Simulation summary

Q: What does TPSS give for neutral niobium on the tantalum site in hexagonal TaNbN2 [#187] (cell size N_atoms = 48)?
A: The near-Fermi-level density of states (DOS, window half-width ≈ 0.4 eV) is 0.181 states/eV per atom.

Q: What does AM05 give for a neutral vacancy on the aluminum sublattice (next to 10 Al and 2 Ni) in orthorhombic nickel trialuminide [#65] (cell size N_atoms = 32)?
A: The near-Fermi-level density of states (DOS, window half-width ≈ 0.4 eV) is 0.433 states/eV per atom.

Task: estimate the PBE+D3(BJ) result for the neutral sulfur self-interstitial in Janus PtSSe (cell size N_atoms = 27).
Answer: near-Fermi-level density of states (DOS, window half-width ≈ 0.4 eV) 0.283 states/eV per atom

Q: What does GGA-PBEsol give for Cu5SbAsO10 [P1]?
A: The near-Fermi-level density of states (DOS, window half-width ≈ 0.4 eV) is 0.361 states/eV per atom, the DOS spin polarization near EF is -21.99 % and the maximum spin magnetic moment on a single atom is 0.527 μB.

Q: What does LDA give for dhcp Co [P63/mmc]?
A: The near-Fermi-level density of states (DOS, window half-width ≈ 0.4 eV) is 1.022 states/eV per atom, the DOS spin polarization near EF is -47.83 % and the maximum spin magnetic moment on a single atom is 1.634 μB.
Measurements on Co (phase not stated) find an ordered moment of 1.71 μB (for Co, spin moment, 3d plus 4s, neutron diffraction).

Q: What does r²SCAN give for a neutral vacancy on the molybdenum sublattice in orthorhombic MoPt2Si3 [#26] (cell size N_atoms = 24)?
A: The near-Fermi-level density of states (DOS, window half-width ≈ 0.4 eV) is 0.230 states/eV per atom.

Task: estimate the GGA-PBEsol result for a substitutional bismuth impurity at the silicon site (next to 4 Mo, 2 Si and 4 W) in orthorhombic W2Mo3Si3 [#72] (Bi doping level: 8.33%).
Answer: near-Fermi-level density of states (DOS, window half-width ≈ 0.4 eV) 0.615 states/eV per atom

Q: What does GGA-PBEsol give for V substituting for Ti in ZrTiN2 [R-3m] (25% V)?
A: The near-Fermi-level density of states (DOS, window half-width ≈ 0.4 eV) is 0.390 states/eV per atom, the DOS spin polarization near EF is 1.56 % and the maximum spin magnetic moment on a single atom is 0.798 μB.

Task: estimate the LDA (VWN) result for a substitutional silver impurity at the gold site (next to 4 Au and 8 Pt) in tetragonal Pt5Au3 [#139] (1-in-12 replacement).
Answer: near-Fermi-level density of states (DOS, window half-width ≈ 0.4 eV) 0.934 states/eV per atom

Q: What does PBE+U give for a neutral interstitial oxygen atom in monoclinic SrZrNi4P4 [#12] (cell size N_atoms = 30)?
A: The near-Fermi-level density of states (DOS, window half-width ≈ 0.4 eV) is 0.300 states/eV per atom.

Task: estimate the GGA-PBEsol result for a neutral Cu vacancy in PtCu3 [Pm-3m] (32-atom cell).
Answer: near-Fermi-level density of states (DOS, window half-width ≈ 0.4 eV) 0.445 states/eV per atom

Task: estimate the rSCAN result for monoclinic Hf3CN2 [#10].
Answer: near-Fermi-level density of states (DOS, window half-width ≈ 0.4 eV) 0.242 states/eV per atom

Task: estimate the rev-vdW-DF2 result for a neutral C vacancy in YB2C2 [P4/mbm] (40-atom cell).
Answer: near-Fermi-level density of states (DOS, window half-width ≈ 0.4 eV) 0.178 states/eV per atom

Task: estimate the GGA-PBEsol result for a substitutional gold impurity at the cobalt site in tetragonal CoNi3Al4 [#123] (1-in-4 replacement).
Answer: near-Fermi-level density of states (DOS, window half-width ≈ 0.4 eV) 0.462 states/eV per atom, DOS spin polarization near EF -1.27 % and maximum spin magnetic moment on a single atom 0.453 μB

Q: What does GGA-PBEsol give for monoclinic Ti3TaNb2C6 [#10]?
A: The near-Fermi-level density of states (DOS, window half-width ≈ 0.4 eV) is 0.295 states/eV per atom and the mixing energy relative to TiTaC2 and TiNbC2 in the P2/m structure is 0.393 meV/atom.

Q: What does GGA-PBEsol give for a substitutional chlorine impurity at the carbon site in rock salt niobium carbide [#225] (Cl doping level: 6.25%)?
A: The near-Fermi-level density of states (DOS, window half-width ≈ 0.4 eV) is 0.328 states/eV per atom.

Q: What does WC give for a neutral interstitial oxygen atom in CuAu-type NaBi (cell size N_atoms = 32)?
A: The near-Fermi-level density of states (DOS, window half-width ≈ 0.4 eV) is 0.382 states/eV per atom.

Task: estimate the GGA-PBE result for a neutral N vacancy (site 1 of 2) in Ta6CN2 [P312] (27-atom cell).
Answer: near-Fermi-level density of states (DOS, window half-width ≈ 0.4 eV) 0.456 states/eV per atom

Q: What does r²SCAN give for a substitutional yttrium impurity at the strontium site in tetragonal SrPd2Ge2 [#139] (1-in-5 replacement)?
A: The near-Fermi-level density of states (DOS, window half-width ≈ 0.4 eV) is 0.517 states/eV per atom.

Q: What does GGA-PBE give for orthorhombic PdNiGeSi [#25]?
A: The near-Fermi-level density of states (DOS, window half-width ≈ 0.4 eV) is 0.293 states/eV per atom.

Q: What does TPSS give for orthorhombic ScTiN2 [#59]?
A: The near-Fermi-level density of states (DOS, window half-width ≈ 0.4 eV) is 0.299 states/eV per atom.

Task: estimate the PBE+D3(BJ) result for a substitutional nitrogen impurity at the sulfur site (next to 3 Ta) in trigonal TaWS2Se2 [#156] (1-in-8 replacement) (remark: doubtful).
Answer: near-Fermi-level density of states (DOS, window half-width ≈ 0.4 eV) 0.340 states/eV per atom

Task: estimate the r²SCAN result for a substitutional palladium impurity at the cobalt site in C15 TiCo2 [#227] (1-in-16 replacement).
Answer: near-Fermi-level density of states (DOS, window half-width ≈ 0.4 eV) 1.327 states/eV per atom

Task: estimate the rev-vdW-DF2 result for hexagonal TaWSe4 [#187] ((0001) biaxial strain, ε∥ = +0.5%).
Answer: near-Fermi-level density of states (DOS, window half-width ≈ 0.4 eV) 0.365 states/eV per atom

Q: What does r²SCAN give for tetragonal YCuAs2 [#129]?
A: The near-Fermi-level density of states (DOS, window half-width ≈ 0.4 eV) is 0.230 states/eV per atom.

Task: estimate the GGA-PBEsol result for a neutral vacancy on the sodium sublattice in tetragonal NaAlGe [#129] (cell size N_atoms = 24).
Answer: near-Fermi-level density of states (DOS, window half-width ≈ 0.4 eV) 0.188 states/eV per atom

Task: estimate the RPBE result for a substitutional gallium impurity at the silicon site (3-fold site) in hexagonal Si2CGe [#186] (Ga doping level: 6.25%).
Answer: near-Fermi-level density of states (DOS, window half-width ≈ 0.4 eV) 0.154 states/eV per atom

Q: What does GGA-PBEsol give for a neutral vacancy on the silver sublattice (site 2 of 3) in trigonal AuAg5 [#164] (cell size N_atoms = 24) (remark: doubtful)?
A: The near-Fermi-level density of states (DOS, window half-width ≈ 0.4 eV) is 0.268 states/eV per atom.

Q: What does LAK give for orthorhombic RbCdHg3As3 [#25]?
A: The near-Fermi-level density of states (DOS, window half-width ≈ 0.4 eV) is 0.317 states/eV per atom.

Task: estimate the GGA-PBEsol result for a substitutional cesium impurity in cubic strontium [#229] (Cs doping level: 6.25%) (remark: doubtful: the average over energy may be far from the value at the Fermi level itself, and can even change the other way).
Answer: near-Fermi-level density of states (DOS, window half-width ≈ 0.4 eV) 1.286 states/eV per atom

Task: estimate the GGA-PBEsol result for corundum vanadium sesquioxide [#167].
Answer: near-Fermi-level density of states (DOS, window half-width ≈ 0.4 eV) 0.510 states/eV per atom, DOS spin polarization near EF 23.44 % and maximum spin magnetic moment on a single atom 0.803 μB
Experiment gives V2O3 (R-3c) an ordered moment of 1.2 μB (for V).

Task: estimate the GGA-PBE result for tetragonal NbCo2 [#141] ((001) biaxial strain, ε∥ = -1%).
Answer: near-Fermi-level density of states (DOS, window half-width ≈ 0.4 eV) 1.568 states/eV per atom